First-principles data

Q: What does PET-OMat-S (machine-learned potential) give for Er3PbB (Pm-3m, #221) (remark: without LO-TO splitting)?
A: The highest phonon wavenumber at q = 0 (without LO–TO splitting) is 410 1/cm.